[HSE06 + one-dimensional multiphonon theory] Si, (S(Si)–Cᵢ) defect complex, μ_tot(q = +1) = 1 μB, μ_tot(q = 0) = 0 μB (remark: the same atoms are lower as another defect; from an extrapolated curve; such values missed their lab check badly, and real capture can be far faster): hole capture cross-section σp at 300 K via direct multiphonon emission, defect charge q = 0 before capture = 1.7e-14 cm², hole capture cross-section σp at 150 K via direct multiphonon emission, defect charge q = 0 before capture = 2.3e-14 cm², hole capture cross-section σp at 450 K via direct multiphonon emission, defect charge q = 0 before capture = 1.3e-14 cm², direct multiphonon hole capture coefficient at 300 K for the defect in charge state 0 = 2.6e-07 cm³/s, Ea of the hole-capture cross-section σp(T) around 300 K (initial charge state q = 0) = -0.01 eV
[LAK on r2SCAN geometries] amorphous InGaO_x (In/Ga = 3/1), metal with a share of the trapped electrons at an O vacancy (charge 0) (remark: such values missed their lab check; a learned potential made the glass; some sites may ionize in a larger cell): mean abs(C_Q) of ⁷¹Ga for 9 sites with Ga as that atom = 17.3 MHz, smallest absolute ⁷¹Ga NQCC (C_Q) across 9 sites where that atom is Ga = 10.4 MHz, maximum absolute ⁷¹Ga quadrupolar coupling constant C_Q among 9 sites where that atom is Ga = 23.2 MHz, 1σ scatter in the magnitude of C_Q(⁷¹Ga) over 9 sites occupied by Ga = 4.5 MHz
[DD-PBE0 on HSE06 geometries] monoclinic HfO₂, (F(O)–V(O)) defect complex, charge -2, spin 1/2, on the O site with 4 Hf at a mean 2.20 Å and the O site with 3 Hf at a mean 2.08 Å, about C1 symmetry, nucleus: Hf with 6 O at 2.06 to 2.27 Å, 3.3 Å from the atom with the most spin (remark: hardly checked against measurements for such a metal; the orbital term is left out, and may be large; the isotropic part lacks core polarization): ¹⁷⁷Hf isotropic hyperfine parameter a_iso = -18.5 MHz, dipolar ¹⁷⁷Hf hyperfine coupling constant T (A∥ = a_iso + 2T) = -3.01 MHz
[RPBE] the (103)[010] symmetric tilt grain boundary in C11b MoSi2 (remark: not checked against measurements): grain boundary energy = 0.711 J/m²
[HSE06 on r2SCAN geometries] SiC (space group P63mc), inversion domain boundary of Holt's type on (10-10), after sliding sideways from the ideal structure, repeated every 30 Å (remark: not checked against measurements): calculated bandgap of the fault-free crystal = 3.160 eV
[r2SCAN ΔSCF] β-Si₃N₄, (C(N)–Ti(Si)) defect complex, charge -1, on the N site with 3 Si at 1.73 to 1.74 Å, atom: C with 2 Si at 1.75 Å and 1 Ti at 1.86 Å, part of the defect (remark: such values missed their lab check): C 1s core-level binding energy shift relative to substitutional C on the Si site in charge state 0 = -8.88 eV, initial-state contribution to the C 1s core-level shift relative to substitutional C on the Si site in charge state 0 = -8.36 eV, final-state relaxation contribution to the C 1s BE shift (reference: C on the Si sublattice at charge 0) = -0.52 eV
[scalar-relativistic r2SCAN] an isolated pair of neutral Cu and La atoms, lowest electronic state found, positive if the La end is positive: dipole moment at R = 1.3 Å = 6.15 D, dipole moment at R = 1.4 Å = 6.29 D, dipole moment at R = 1.5 Å = 6.29 D, dipole moment at R = 1.6 Å = 6.22 D, dipole moment at R = 1.8 Å = 5.99 D, dipole moment at R = 2 Å = 5.67 D
[transition-state theory on ωB97M-V//r2SCAN+rVV10] Cl-terminated Si₀.₅Ge₀.₅(100)-(2×1) (one Cl per dimer atom), reaction Cl* + Si2H6 → H* + SiH2(SiH3)Cl, 1.22 nm² periodic slab, gas held at 10 Pa (remark: r2SCAN+rVV10 missed its lab check on sticking probabilities; a lower path may exist; a lower, reacted state exists; one random arrangement of the alloy): Arrhenius activation energy referenced to the adsorbed state at 250 °C = 1.49 eV, log10 k_fwd (k_fwd in s⁻¹, adsorbed reactant) at 250 °C = -3.3, decadic logarithm of the reverse reaction rate constant, k in s⁻¹, at 250 °C = -2.7, log10 of the reaction probability at 250 °C = -16.4
[PBE0-D3(BJ)/SMD//B3LYP-D4 with 12 explicit outer waters] aqueous equilibrium [Au(H2O)2]⁺ + SO4²⁻ ⇌ [Au(SO4)(H2O)]⁻ + H2O, ligand, in any protonation state: sulfate (remark: the same calculation in ωB97M-V/SMD missed its lab check; the method's mean absolute error on like measurements is 2.2 log units): log₁₀ K_bind (25 °C) = 3.2
[ωB97M-V//ωB97X-D3(BJ)] the gas-phase ion-pair formation e⁻ + GeCl3(acac) → GeCl3⁻ + acac⁺ (rearranged) + e⁻, acac: acetylacetonato (remark: not checked against measurements): 0 K thermochemical threshold energy = 7.38 eV
[r2SCAN+rVV10] Pca2₁ ZrO₂ with 6.25% Ce on the cation sites, fully relaxed, single Zr₃₀Ce₂O₆₄ SQS (remark: not checked against measurements): calculated band-gap energy (counting any defect levels) = 2.38 eV
[harmonic transition-state theory on RPBE//rev-vdW-DF2] CH₃CNCH₂(ads) → CH₂CNCH₂(ads) + H(ads) on Al-terminated θ-phase CuAl₂(001) (remark: the surface itself rearranges): log10 of the reverse rate constant in s⁻¹ at 300 °C, per site at unit coverages = 3.9
[r2SCAN+rVV10] atomic O adsorbed on hydroxylated wurtzite ZnO(10-10), with 3.0 terminal OH, 3.0 bridging OH and 3.0 H2O per nm², coverage 0.75 per nm² (remark: at best metastable, as a reacted form is lower in r2SCAN+rVV10; a bond of the surface opens): shortest bond from adsorbate O to surface Zn = 2.03 angstrom, min d(O–O) (adsorbate–substrate) = 1.48 angstrom
[HSE06 on r2SCAN geometries] amorphous InGaZnO_x (In/Ga/Zn molar ratio 3/1/2), O atom (bonded to 2 In and 1 Ga; 3.59 Å from the defect) at interstitial H (charge +1; as a hydroxyl; nearest metals Zn at 2.3 Å, Ga at 2.4 Å, Zn at 2.7 Å, In at 2.8 Å and Ga at 2.9 Å) (remark: such values missed their lab check; a learned potential made the glass): ¹⁷O quadrupole coupling C_Q (eQV_zz/h) = -3.47 MHz
[B3LYP-D4/C-PCM] intermediate in the aqueous cleavage of the Si-N bond of Si(NH2)3-NH2 (a cluster model of silicon nitride) by water (helped by F⁻), 3 further explicit waters, etchant at 1 mol/L, associative path; at this point: adduct: distance between the central Si and the leaving N = 2.077 angstrom, new Si–O bond length = 1.749 angstrom, angle between the newly formed bond and the leaving-group bond = 177 degrees
[HSE06 hybrid DFT] Sr₃Li₂ (space group P4₂/mnm, tetragonal), r2SCAN-optimized geometry (remark: the structure isn't fully relaxed): G/A (ballistic) across (001) = 0.235 ×10¹⁵ S/m², G/A (ballistic) across (100) = 0.234 ×10¹⁵ S/m², G/A (ballistic) across (110) = 0.216 ×10¹⁵ S/m², G/A (ballistic) across (101) = 0.247 ×10¹⁵ S/m², G/A (ballistic) across (111) = 0.239 ×10¹⁵ S/m²
[r2SCAN+rVV10] Sn on W's site beside a vacancy of Se in free-standing monolayer 2H-WSe2 (remark: such values missed their lab check): ε(1+/0) − Ev = 0.01 eV, Ec − ε(1+/0) = 1.69 eV, ε(+1/0) vs. vacuum = -5.33 eV, ε(0/1-) − Ev = 0.86 eV, Ec − ε(0/1-) = 0.84 eV, ε(0/-1) vs. vacuum = -4.48 eV
[scalar-relativistic r2SCAN] free pair of neutral yttrium and tellurium atoms, in the lowest electronic state located: HOMO energy at 0.8 Å = -3.52 eV, HOMO energy at 0.9 Å = -3.40 eV, HOMO energy at 1 Å = -3.13 eV, HOMO energy at 1.1 Å = -2.74 eV, HOMO energy at 1.2 Å = -3.63 eV, HOMO energy at 1.3 Å = -3.74 eV
[r2SCAN+rVV10//rev-vdW-DF2] SiH3I adsorbed on Ru/Si-terminated CsCl-type RuSi(110) (remark: the same calculation in rev-vdW-DF2 missed its lab check; a pose with a barely broken bond is lower; some starts fell apart, so it may be short-lived): adsorption energy E_ads (negative = bound) = -1.98 eV, formation energy (gas-phase references: SiH₄, HI, H₂) = -2.67 eV
[HSE06 hybrid DFT] A-La₂O₃, diffusion of La-site In via La vacancies, path: the lowest for long-range travel within one plane, charge -3 (remark: a rival form or path lies close; not checked against measurements): activation volume for migration (positive when the barrier increases with pressure) = 2.6 Å3, biaxial strain sensitivity of the activation energy for migration, (001) plane, tension positive = 93 meV/%, minimum strain derivative of the migration barrier over orientations, uniaxial stress along [100] (tensile strain positive) = -30 meV/%, largest (most positive) strain coefficient of the migration energy among orientations, under uniaxial tension along [100] = 91 meV/%
[r2SCAN on r2SCAN+rVV10 geometries] TMS-functionalized α-cristobalite SiO₂(101) with 2.4 O-TMS and 2.4 OH per nm², reacted BCl3 (split into CH3BCl2 (with CH3 from the slab, with no bond to the surface) and Cl (on Si)), θ = 0.61 nm⁻² (remark: one of several forms of this termination; other products may be lower): change in vacuum level on adsorption (after minus before) = 0.40 eV
[rev-vdW-DF2] reaction CH₃C(C)C(C)CH* + O* → CH₂C(C)C(C)CH* + OH* on the Ru(101̄1) surface (remark: the barrier may be too low, as DFT didn't follow the whole path): d(C–H) at the transition state for the bond being cleaved = 1.51 angstrom, H-O bond length in the transition state (forming bond) = 1.13 angstrom, modulus of the imaginary harmonic frequency of the transition structure on a rigid slab = 774 cm⁻¹, q_ads(TS), net Bader charge = -2.01 e, ZPVE correction to the forward barrier height = -0.14 eV
[rev-vdW-DF2] CH₂NC on the (111) surface of molybdenum: shortest C–Mo bond length between adsorbate and surface = 2.15 angstrom, shortest N–Mo bond length between adsorbate and surface = 2.16 angstrom, max. C-N bond length (adsorbate) = 1.42 angstrom, C-H bond length of the adsorbed species = 1.10 angstrom
[r2SCAN+rVV10 with PBEsol's Born charges and ε∞] TiO₂:Al (rutile, 2 Al_Ti + 1 V_O in 16 f.u.), lowest-energy config. found, (001) film, +1% biaxial strain, SG Cm, ideal rutile axes a ≤ b, single-domain, 0 K, const. strain (remark: this method missed its lab check; the rutile cell can't hold a distortion that may lower it; functionals disagree on whether it's polar; seems to include a switch that may be irreversible; the cell is polar, so this may be a frozen ferroelectric's response; r2SCAN+rVV10 missed a lab check of how strain shifts anatase's soft mode; undoped rutile TiO2 comes out much too soft): out-of-plane induced polarization at 1 MV/cm (softer sense) = 25.35 μC/cm2, out-of-plane energy storage density at 1 MV/cm (softer polarity) = 5.93 J/cm³